Calculated properties

LiSrIrH6 in F-43m; SevenNet-l3i5 (machine-learned potential); formation energy -0.5 eV per atom
ordered Mg0.4Cd0.4Hg0.2Te in R3m; r²SCAN+rVV10+SOC; atomic volume 34 Å³/atom